DFT results

We ran r²SCAN on Ti6MnAl2 [P-62m, no. 189] and found that its mean spins by Hirshfeld partitioning (Mn) is 2.18 μB. When Ta6MnFe [I4/mmm, no. 139] is calculated with r²SCAN, the mean spins by Hirshfeld partitioning (Mn) is 0.44 μB and the mean spins by Hirshfeld partitioning (Fe) is 1.56 μB. We ran r²SCAN on Nb6FePt [Pm-3, no. 200] and found that its mean spins by Hirshfeld partitioning (Fe) is 2.51 μB. When Ti2MnAu [P4/mmm, no. 123] is calculated with r²SCAN (remark: With all its spins parallel, the crystal lies 8.9 meV per spin above this order in r2SCAN, which is far less than in the model. So its spins don't follow the model, and none of these values can be relied on), the mean spins by Hirshfeld partitioning (Mn) is 3.15 μB.